DFT results

Within r2SCAN+rVV10, Fr2YbAgCl6 (#225) is found to have a ⟨V_Bader⟩(Fr) of 40.8 Å^3, a ⟨V_Bader⟩(Ag) of 18.3 Å^3, a ⟨V_Bader⟩(Yb) of 13.7 Å^3 and a ⟨V_Bader⟩(Cl) of 30.5 Å^3.

Within r2SCAN+U, Cs2UI4Br2 (#2) is found to have an avg. Bader charge (Cs) of 0.86 e, an avg. Bader charge (U) of 2.12 e, an avg. Bader charge (I) of -0.64 e and an avg. Bader charge (Br) of -0.64 e.

Ta7V6 (#166) was studied in r²SCAN, where its avg. Bader charge (Ta) equals -0.04 e and its avg. Bader charge (V) equals 0.04 e.

PuHfF7 (#4) was studied in r2SCAN+U, where its principal EFG component V_zz at the Hf site equals 3.22 ×10²¹ V/m², its EFG asymmetry parameter η at the Hf site equals 0.71, its Hf quadrupolar coupling constant C_Q (absolute value) equals 263 MHz and its Hf NQR frequency ν_NQR (highest line) equals 53.3 MHz.

Within r²SCAN, IrPd3Ge4 (#6) is found to have an average interband ε₂ between 800 and 2500 nm of 28.

Within r²SCAN, Ca2SnGeN4 (Pmn21) is found to have a convex hull distance ΔE_hull of 96 meV atom⁻¹, a cohesive energy per atom of 4.42 eV/atom, a ρ_calc of 4.48 g/cm³ and a ΔH_f (incl. SOC) of -0.607 eV/atom.

Within r²SCAN, Sc8CTe4S3 (#166) is found to have a Te 5p PDOS per atom integrated over occupied states of 4.7, a DOS-weighted average of E − E_F over occupied Te 5p states of -3.81 eV, a S 3p PDOS per atom integrated over occupied states of 4.8 and a DOS-weighted average of E − E_F over occupied S 3p states of -5.56 eV.

Fe9Al15O32 (#5) was studied in r2SCAN+U, where its avg. Bader charge (Fe) equals 1.48 e, its avg. Bader charge (Al) equals 2.58 e and its avg. Bader charge (O) equals -1.63 e.

Ba2CaAlSi2 (#72) was studied in r²SCAN, where its Ca quadrupolar coupling constant C_Q (absolute value) equals 3.16 MHz, its Ca NQR frequency ν_NQR (highest line) equals 0.676 MHz, its principal EFG component V_zz at the Al site equals 0.43 ×10²¹ V/m², its EFG asymmetry parameter η at the Al site equals 0.76, its Al quadrupolar coupling constant C_Q (absolute value) equals 1.53 MHz and its Al NQR frequency ν_NQR (highest line) equals 0.421 MHz.

Within HSE06, GeOF2 (#52) is found to have a calculated smallest direct gap of 6.19 eV and a calculated band gap with SOC of 6.19 eV.

Au2GeTe2 (#14) was studied in r2SCAN+rVV10, where its electron effective mass equals 0.47 m₀.

BaZrN2 (P4/nmm) was studied in r²SCAN, where its Ba 5p PDOS per atom integrated over occupied states equals 5.9, its normalized first moment of the occupied Ba 5p projected density of states about the VBM equals -12.26 eV, its Zr 4d PDOS per atom integrated over occupied states equals 2.3, its normalized first moment of the occupied Zr 4d projected density of states about the VBM equals -2.59 eV, its N 2p PDOS per atom integrated over occupied states equals 4.3 and its normalized first moment of the occupied N 2p projected density of states about the VBM equals -1.73 eV.